Computed values

Task: estimate the SevenNet-0 (machine-learned potential) result for LuAgOS in No. 119.
Answer: formation energy -1.5 eV/atom

Q: What does SevenNet-l3i5 (machine-learned potential) give for Y2InHf2N5 (yttrium indium hafnium nitride) in No. 166?
A: The formation energy is -1.4 eV/atom.

Task: estimate the PBE+rVV10L result for TiSiN2O in No. 9 (remark: doubtful: it includes the strain energy of another functional's geometry).
Answer: formation energy -1.7 eV/atom

Task: estimate the DFT-r2SCAN result for Li3TaSe2Te2 in No. 9 (remark: doubtful: it includes the strain energy of another functional's geometry).
Answer: formation energy -1.0 eV/atom

Task: estimate the PET-OMAD-S (machine-learned potential) result for Ta3NbSi4C8 in No. 119.
Answer: formation energy 0.1 eV/atom

Q: What does RPBE give for Cd4SSe2Te in C2/m (remark: doubtful: it includes the strain energy of another functional's geometry)?
A: The formation energy is -0.4 eV/atom.

Q: What does PET-MAD-S 1.6 (machine-learned potential) give for TaW3Ge2Si6 in No. 8?
A: The formation energy is -0.2 eV/atom.

Q: What does revPBE+D3(BJ) give for Cd4Te3Se in P-43m?
A: The formation energy is -0.3 eV/atom.

Task: estimate the optB88-vdW result for Ti2NbMoS8 (titanium niobium molybdenum sulfide) in No. 156 (remark: doubtful: it includes the strain energy of another functional's geometry).
Answer: formation energy -1.2 eV/atom

Task: estimate the PET-OMat-S (machine-learned potential) result for TlVCSn in No. 156.
Answer: formation energy 0.9 eV/atom

Q: What does DFT-PBE give for V2CrB2 (vanadium chromium boride) in No. 127?
A: The formation energy is -0.7 eV/atom.

Task: estimate the DFT-PBEsol result for magnesium germanium phosphide in No. 33.
Answer: formation energy -0.3 eV/atom

Q: What does DFT (LDA) give for Ga2Al2P3As in Cm (remark: doubtful: it includes the strain energy of another functional's geometry)?
A: The formation energy is -0.4 eV/atom.

Q: What does DFT-PBEsol give for ZrTi3Nb2N6 (zirconium titanium niobium nitride) in No. 123?
A: The formation energy is -1.7 eV/atom.

Q: What does DFT (LDA) give for rock-salt lead selenide in No. 225 (rock-salt (B1) input geometry)?
A: The formation energy is -0.6 eV/atom.
Experiment gives PbSe (Fm-3m) a formation enthalpy of -102.9 kJ/mol (298 K).

Task: estimate the DFT-PBEsol result for KYSn2O6 (potassium yttrium tin oxide) in No. 38 (initial space group Amm2).
Answer: formation energy -2.2 eV/atom

Q: What does r2SCAN+rVV10 give for SnHfSi2O8 in Pmmm (remark: doubtful: it includes the strain energy of another functional's geometry)?
A: The formation energy is -2.8 eV/atom.

Q: What does DFT-r2SCAN give for Au9Ag2CuIn3 intermetallic in No. 156 (remark: doubtful: it includes the strain energy of another functional's geometry)?
A: The formation energy is 0.0 eV/atom.

Task: estimate the PET-OMat-S (machine-learned potential) result for CuPt-ordered In2AsSb in R3m.
Answer: formation energy -0.2 eV/atom

Task: estimate the PET-OMat-S+D3(BJ) (machine-learned potential) result for InGaSeTe in No. 160.
Answer: formation energy -0.4 eV/atom

Task: estimate the DFT-PBE result for Ga3Al3PSb5 in No. 156 (remark: doubtful: it includes the strain energy of another functional's geometry).
Answer: formation energy -0.2 eV/atom

Q: What does PET-OMat-S (machine-learned potential) give for ScGaP (scandium gallium phosphide) in No. 189?
A: The formation energy is -0.6 eV/atom.

Q: What does PET-MAD-S 1.6 (machine-learned potential) give for Cu4S2SeTe in P3m1?
A: The formation energy is -0.2 eV/atom.

Task: estimate the rVV10 result for PdGe in P63/mmc (remark: doubtful: it includes the strain energy of another functional's geometry).
Answer: formation energy 0.0 eV/atom

Q: What does DFT (LDA) give for WZrS3Se in P3m1 (remark: doubtful: it includes the strain energy of another functional's geometry)?
A: The formation energy is -1.1 eV/atom.

Task: estimate the DFT (LDA) result for V3Pb in P63/mmc (remark: doubtful: it includes the strain energy of another functional's geometry).
Answer: formation energy 0.2 eV/atom

Task: estimate the PET-OMat-S (machine-learned potential) result for WV6N7 (tungsten vanadium nitride) in No. 148.
Answer: formation energy -0.9 eV/atom

Task: estimate the DFT (LDA) result for Na6SiSe in P-6m2.
Answer: formation energy -0.3 eV/atom

Task: estimate the PBE+D3 result for Ga4Al3As6Bi in No. 119.
Answer: formation energy -0.3 eV/atom

Q: What does SevenNet-0 (machine-learned potential) give for CoRh3 intermetallic in No. 65 (remark: doubtful: it relaxed to a cell whose proportions differ from the given one's by over 8%)?
A: The formation energy is 0.1 eV/atom.

Q: What does MACE-MPA-0 (machine-learned potential) give for a sheet of NbSnS4?
A: The formation energy is -0.6 eV/atom.

Task: estimate the MACE-MPA-0+D3(BJ) (machine-learned potential) result for Sb2Si3O9 in P63/m.
Answer: formation energy -2.5 eV/atom